Calculated properties

| Formula | Symmetry | System | Theory | Result |
|---|---|---|---|---|
| Nb1 O4 Sr2 | I4/mmm | (001) surface plane | r2SCAN+rVV10 | workfunction 2.4 eV |
| C2 Mg1 Si2 | R-3m | - | DFT-r2SCAN | ΔEf -0.1 eV per atom |
| La2 O6 W1 | I41/acd | - | DFT-r2SCAN | bulk elastic modulus 105 GPa |
| B1 In1 Mg2 O5 | Pbam | - | r2SCAN+rVV10 | computed band gap 4.2 eV |
| Al1 F8 Li1 Mg2 | P-421m | (110) surface plane | DFT-r2SCAN | adsorption energy of CO calculated with this run's functional -0.75 eV |
| Sc3Zr7Mo2N12 | C2/m | - | DFT-r2SCAN | shear modulus 157 GPa; Young's modulus 391 GPa |
| xenotime-type HoAsO4 | - | - | r2SCAN+rVV10 | bulk elastic modulus 155 GPa |
| O1 Sb2 Sr3 | P-62m | - | DFT-HSE06 | computed Eg (direct) 0.97 eV |